First-principles data

According to DFT-HSE06, Na on the Mg site adjacent to Ti on the Mg site in magnesium oxide MgO (space group Fm-3m) (charge 0, spin 1/2, about Cs symmetry, nucleus: Na with 6 O at 2.19 to 2.24 Å, part of the defect, 2.97 Å from the atom with the most spin) has a ²³Na NQCC of -0.47 MHz and a spin-up minus spin-down electron count in the atom's Voronoi cell of 0.001 electrons.